Task: estimate the DFT-PBEsol result for Cs3Ag3Sb2 (space group R-3m, rhombohedral).
Answer: mass density 5.63 g/cm^3

Q: What does r2SCAN+rVV10 give for LiAc3Bi5 (space group P63/mcm)?
A: The mass density is 9.86 g/cm^3, the cohesive energy is 3.74 eV per atom and the electronic density of states at the Fermi level N(EF) is 0.622 per eV per atom.

Q: What does DFT-PBE give for RhIn2 (space group Fm-3m)?
A: The mass density is 8.46 g/cm^3, the energy above the lowest-energy combination of other phases is 43 meV/atom, the cohesive energy is 3.74 eV per atom and the electronic density of states at the Fermi level N(EF) is 0.54 per eV per atom.

Q: What does DFT-r2SCAN give for Sr2FeRhO4 (space group I4/mmm, tetragonal)?
A: The mass density is 6.10 g/cm^3, the cohesive energy is 5.22 eV per atom and the electronic density of states at the Fermi level N(EF) is 0.25 per eV per atom.

Q: What does DFT (LDA) give for Sr2Ni5Ge3 (space group R-3m)?
A: The mass density is 6.87 g/cm^3 and the electronic density of states at the Fermi level N(EF) is 0.53 per eV per atom.

Q: What does DFT-r2SCAN give for Nb2CoB2 (space group P4/mbm, tetragonal)?
A: The mass density is 7.81 g/cm^3, the cohesive energy is 6.66 eV per atom and the electronic density of states at the Fermi level N(EF) is 0.306 per eV per atom.

Q: What does DFT-r2SCAN give for CaAg2Al3 (space group P6/mmm, hexagonal)?
A: The mass density is 4.86 g/cm^3, the energy above the lowest-energy combination of other phases is -28 meV/atom, the cohesive energy is 3.40 eV per atom and the electronic density of states at the Fermi level N(EF) is 0.25 per eV per atom.

Task: estimate the DFT-r2SCAN result for LuIn2 (space group P6/mmm).
Answer: mass density 9.31 g/cm^3, cohesive energy 3.46 eV per atom and electronic density of states at the Fermi level N(EF) 0.382 per eV per atom

Task: estimate the DFT-r2SCAN result for La2CF (space group I4_1/amd, tetragonal).
Answer: mass density 6.53 g/cm^3, energy above the lowest-energy combination of other phases 85 meV/atom, cohesive energy 5.68 eV per atom and electronic density of states at the Fermi level N(EF) 0.35 per eV per atom

Q: What does r2SCAN+rVV10 give for germanium antimonide (GeSb) (space group P-3m1, trigonal)?
A: The mass density is 6.76 g/cm^3, the energy above the lowest-energy combination of other phases is 181 meV/atom, the cohesive energy is 3.25 eV per atom and the electronic density of states at the Fermi level N(EF) is 0.43 per eV per atom.

Q: What does r2SCAN+D4 give for cubic arsenious oxide?
A: The mass density is 3.96 g/cm^3 and the energy above the lowest-energy combination of other phases is 9 meV/atom.
When it is measured, the density is 3.865 g/cm³ (arsenolite, X-ray density).

Q: What does DFT-r2SCAN give for CsB2C4 (space group P-6m2, hexagonal)?
A: The mass density is 2.58 g/cm^3, the cohesive energy is 4.89 eV per atom and the electronic density of states at the Fermi level N(EF) is 0.318 per eV per atom.

Task: estimate the DFT-r2SCAN result for Y4MgAg3 (space group Im-3m, cubic).
Answer: mass density 5.94 g/cm^3, energy above the lowest-energy combination of other phases 26 meV/atom and electronic density of states at the Fermi level N(EF) 0.67 per eV per atom

Task: estimate the DFT-r2SCAN result for dirhodium trisulfide (Rh2S3) (space group R-3c, rhombohedral).
Answer: mass density 6.14 g/cm^3, energy above the lowest-energy combination of other phases -23 meV/atom and cohesive energy 4.58 eV per atom
Experiment gives Rh2S3 (Pbcn) a density of 6.4 g/cm³ (298 K) and a cohesive energy of 4.61 eV per atom.

Task: estimate the r2SCAN+D4 result for AgRh(CO3)2 (space group R-3).
Answer: mass density 5.09 g/cm^3 and energy above the lowest-energy combination of other phases -6 meV/atom

Q: What does DFT-r2SCAN give for BaAuPb3 (space group C2/m, monoclinic)?
A: The mass density is 9.88 g/cm^3, the cohesive energy is 3.22 eV per atom and the electronic density of states at the Fermi level N(EF) is 0.415 per eV per atom.